DFT results

r²SCAN+rVV10 predicts that a-HfBaTiOx (Hf:Ba:Ti = 48:40:12) (remark: a learned potential made the glass; this method failed its lab check; its conductivities tend to be low) has a kAF (T = 300 K) of 0.566 W m-1 K-1 and an α(300 K) of 0.274 mm²/s. r²SCAN+rVV10 gives a-Ga-In-Zn-O (cation ratio Ga:In:Zn = 50:43:7) (remark: a learned potential made the glass; this method failed its lab check; its conductivities tend to be low) a kAF (T = 300 K) of 0.785 W m-1 K-1 and an α(300 K) of 0.310 mm²/s. r²SCAN+rVV10 gives a-Ge–Si–Te (27 at.% Ge, 20 at.% Si and 53 at.% Te) (remark: a learned potential made the glass; this method failed its lab check; its conductivities tend to be low) a kAF (T = 300 K) of 0.138 W m-1 K-1 and an α(300 K) of 0.113 mm²/s. r²SCAN+rVV10 predicts that a-Si0.5C0.5:H (24 at.% H, 1.773 g/cm3) (remark: a learned potential made the glass; this method failed its lab check; its conductivities tend to be low) has a kAF (T = 300 K) of 0.623 W m-1 K-1 and an α(300 K) of 0.421 mm²/s. r²SCAN+rVV10 predicts that amorphous Al60La24Ca16 oxide (remark: a learned potential made the glass; this method failed its lab check; its conductivities tend to be low) has a kAF (T = 300 K) of 0.885 W m-1 K-1 and an α(300 K) of 0.407 mm²/s. r²SCAN+rVV10 gives a-TaBaTiZrOx (Ta:Ba:Ti:Zr = 52:19:17:12) (remark: a learned potential made the glass; this method failed its lab check; its conductivities tend to be low) a kAF (T = 300 K) of 0.646 W m-1 K-1 and an α(300 K) of 0.297 mm²/s. r²SCAN+rVV10 predicts that a-GaSnZnOx (Ga:Sn:Zn = 46:44:10) (remark: a learned potential made the glass; this method failed its lab check; its conductivities tend to be low) has a kAF (T = 300 K) of 0.874 W m-1 K-1 and an α(300 K) of 0.338 mm²/s. r²SCAN+rVV10 gives a-Hf-Al-Sr-O-N (cation ratio Hf:Al:Sr = 54:23:23, N/(N+O) = 0.5) (remark: a learned potential made the glass; this method failed its lab check; its conductivities tend to be low) a kAF (T = 300 K) of 0.640 W m-1 K-1 and an α(300 K) of 0.294 mm²/s. r²SCAN+rVV10 gives a-Zn-In-O (cation ratio Zn:In = 59:41) (remark: a learned potential made the glass; this method failed its lab check; its conductivities tend to be low) a kAF (T = 300 K) of 0.770 W m-1 K-1 and an α(300 K) of 0.296 mm²/s. r²SCAN+rVV10 predicts that a-Ge–Sb–Te (30 at.% Ge, 36 at.% Sb and 34 at.% Te) (remark: a learned potential made the glass; this method failed its lab check; its conductivities tend to be low) has a kAF (T = 300 K) of 0.157 W m-1 K-1 and an α(300 K) of 0.123 mm²/s. r²SCAN+rVV10 predicts that a-Ge–Se (29 at.% Ge and 71 at.% Se) (remark: a learned potential made the glass; this method failed its lab check; its conductivities tend to be low) has a kAF (T = 300 K) of 0.142 W m-1 K-1 and an α(300 K) of 0.114 mm²/s. r²SCAN+rVV10 predicts that amorphous silicon lanthanum oxide (La/(Si+La) = 0.09) (remark: a learned potential made the glass; the cells have voids; this method failed its lab check; its conductivities tend to be low) has a kAF (T = 300 K) of 0.876 W m-1 K-1 and an α(300 K) of 0.507 mm²/s.